Simulation summary

ωB97X-D3(BJ) predicts that gaseous HfCl4(PMe3) (name: tetrachloro(trimethylphosphine)hafnium) has a Hirshfeld charge on the Hf atom of 0.54 e, a least positive Hirshfeld charge on one Cl atom of -0.23 e, a most positive Hirshfeld charge on one Cl atom of -0.20 e and a Hirshfeld charge on the trimethylphosphine ligand of 0.28 e. ωB97X-D3(BJ) predicts that gaseous Hf(SH)2⁺ (doublet, cation of: bis(sulfanyl)hafnium) has a Hirshfeld charge on the Hf atom of 0.91 e, a least positive Hirshfeld charge on one sulfanyl ligand of 0.03 e, a most positive Hirshfeld charge on one sulfanyl ligand of 0.06 e, a Hirshfeld spin population on the Hf atom of 0.95, a lowest Hirshfeld spin population on one sulfanyl ligand of 0.01 and a highest Hirshfeld spin population on one sulfanyl ligand of 0.04. ωB97X-D3(BJ) gives gaseous HfF3 (name: hafnium trifluoride) a Hirshfeld charge on the Hf atom of 0.85 e, a Hirshfeld charge on each F atom of -0.28 e, a Hirshfeld spin population on the Hf atom of 0.97 and a Hirshfeld spin population on each F atom of 0.01. ωB97X-D3(BJ) predicts that gaseous HfCpBr3⁺ (doublet, cation of: tribromo(cyclopentadienyl)hafnium) has a Hirshfeld charge on the Hf atom of 0.53 e, a Hirshfeld charge on the cyclopentadienyl ligand of 0.59 e, a least positive Hirshfeld charge on one Br atom of -0.07 e, a most positive Hirshfeld charge on one Br atom of 0.02 e, a Hirshfeld spin population on the Hf atom of 0.03 and a Hirshfeld spin population on the cyclopentadienyl ligand of 0.70. ωB97X-D3(BJ) gives gaseous HfFCl3 (name: trichlorofluorohafnium) a Hirshfeld charge on the Hf atom of 0.76 e, a Hirshfeld charge on the F atom of -0.24 e and a Hirshfeld charge on each Cl atom of -0.17 e. ωB97X-D3(BJ) predicts that gaseous Hf(OtBu)4⁻ (doublet, anion of: tetrakis(tert-butoxo)hafnium) (remark: the ion is at best metastable) has a Hirshfeld charge on the Hf atom of 0.56 e, a Hirshfeld charge on each tert-butoxo ligand of -0.39 e, a Hirshfeld spin population on the Hf atom of 0.84 and a Hirshfeld spin population on each tert-butoxo ligand of 0.04. ωB97X-D3(BJ) predicts that gaseous HfCl⁺ (singlet, cation of: hafnium monochloride) has a Hirshfeld charge on the Hf atom of 0.99 e and a Hirshfeld charge on the Cl atom of 0.01 e. ωB97X-D3(BJ) gives gaseous Hf(NEt2) (name: (diethylamido)hafnium) a Hirshfeld charge on the Hf atom of 0.12 e, a Hirshfeld charge on the diethylamido ligand of -0.12 e, a Hirshfeld spin population on the Hf atom of 0.98 and a Hirshfeld spin population on the diethylamido ligand of 0.02. ωB97X-D3(BJ) predicts that gaseous HfF4(PH3)⁺ (doublet, in loosely held pieces, cation of: tetrafluoro(phosphine)hafnium) has a Hirshfeld charge on the Hf atom of 1.13 e, a least positive Hirshfeld charge on one F atom of -0.24 e, a most positive Hirshfeld charge on one F atom of -0.21 e, a Hirshfeld spin population on the Hf atom of 0.01, a lowest Hirshfeld spin population on one F atom of 0.00 and a highest Hirshfeld spin population on one F atom of 0.08. ωB97X-D3(BJ) predicts that gaseous Hf(NMe2)(OEt)⁺ (doublet, cation of: (dimethylamido)(ethoxo)hafnium) has a Hirshfeld charge on the Hf atom of 0.94 e, a Hirshfeld charge on the dimethylamido ligand of 0.08 e, a Hirshfeld charge on the ethoxo ligand of -0.02 e, a Hirshfeld spin population on the Hf atom of 0.96, a Hirshfeld spin population on the dimethylamido ligand of 0.02 and a Hirshfeld spin population on the ethoxo ligand of 0.01. ωB97X-D3(BJ) predicts that gaseous Hf(NMe2)2(OEt) (name: bis(dimethylamido)(ethoxo)hafnium) has a Hirshfeld charge on the Hf atom of 0.56 e, a Hirshfeld charge on each dimethylamido ligand of -0.17 e, a Hirshfeld charge on the ethoxo ligand of -0.22 e, a Hirshfeld spin population on the Hf atom of 0.93, a Hirshfeld spin population on each dimethylamido ligand of 0.02 and a Hirshfeld spin population on the ethoxo ligand of 0.02. ωB97X-D3(BJ) gives gaseous Hf(NMe2)(OH)2⁻ (singlet, anion of: (dimethylamido)dihydroxohafnium) a Hirshfeld charge on the Hf atom of 0.07 e, a Hirshfeld charge on the dimethylamido ligand of -0.35 e and a Hirshfeld charge on each hydroxo ligand of -0.36 e. ωB97X-D3(BJ) predicts that gaseous HfF2(NH2)⁻ (singlet, anion of: amidodifluorohafnium) has a Hirshfeld charge on the Hf atom of 0.04 e, a Hirshfeld charge on each F atom of -0.35 e and a Hirshfeld charge on the amido ligand of -0.34 e. ωB97X-D3(BJ) predicts that gaseous HfCp2(OMe)2⁺ (doublet, cation of: bis(cyclopentadienyl)dimethoxohafnium) has a Hirshfeld charge on the Hf atom of 0.65 e, a least positive Hirshfeld charge on one cyclopentadienyl ligand of 0.18 e, a most positive Hirshfeld charge on one cyclopentadienyl ligand of 0.46 e, a Hirshfeld charge on each methoxo ligand of -0.14 e, a Hirshfeld spin population on the Hf atom of 0.01 and a lowest Hirshfeld spin population on one cyclopentadienyl ligand of 0.17. ωB97X-D3(BJ) gives gaseous HfCp(NH2)2 (name: diamido(cyclopentadienyl)hafnium) a Hirshfeld charge on the Hf atom of 0.50 e, a Hirshfeld charge on the cyclopentadienyl ligand of -0.09 e, a Hirshfeld charge on each amido ligand of -0.20 e, a Hirshfeld spin population on the Hf atom of 0.82, a Hirshfeld spin population on the cyclopentadienyl ligand of 0.14 and a Hirshfeld spin population on each amido ligand of 0.01. ωB97X-D3(BJ) gives gaseous HfO(OH) (name: hydroxooxohafnium) a Hirshfeld charge on the Hf atom of 0.72 e, a Hirshfeld charge on the lone O on the central Hf of -0.51 e, a Hirshfeld charge on the hydroxo ligand of -0.21 e, a Hirshfeld spin population on the Hf atom of 0.98, a Hirshfeld spin population on the lone O on the central Hf of 0.00 and a Hirshfeld spin population on the hydroxo ligand of 0.01.